DFT results

| Formula | Space group | System | expt. | Method | Result |
|---|---|---|---|---|---|
| YSc4InN6 | P-3m1 | C substituting for N (next to 3 Sc and 3 Y), 1 in 18 | - | DFT-r2SCAN | a-axis length 3.261 Å; lattice constant c 15.89 Å; average distance from the dopant site to its 6 nearest neighbors 2.356 Å; volume change per atom 0.679 % |
| tetragonal LaGa6 | P4/nbm | - | a = 6.094, c = 7.692 Å (Ga6Pu type) | DFT-r2SCAN | a-axis length 6.085 Å; lattice constant c 7.691 Å |
| monoclinic Cd2Zn4S5Se | Cm | - | - | DFT-HSE06 | a-axis length 14.79 Å; b-axis lattice constant 3.954 Å; lattice constant c 9.484 Å |
| trigonal Sc2HfRu3 | P-3m1 | - | - | DFT-r2SCAN | a-axis length 4.532 Å; lattice constant c 11.08 Å |
| 1T-zirconium ditelluride | - | Pb_Zr defect, 5.56% Pb-doped | - | r2SCAN+rVV10 | a-axis length 4.016 Å; lattice constant c 6.717 Å; average distance from the dopant site to its 6 nearest neighbors 3.105 Å; volume change per atom 1.291 % |
| trigonal SrMoF6 | P312 | Ba_Sr defect, 1 out of 6 | - | DFT-r2SCAN | a-axis length 5.457 Å; lattice constant c 5.360 Å; average distance from the dopant site to its 6 nearest neighbors 2.600 Å; volume change per atom 2.521 % |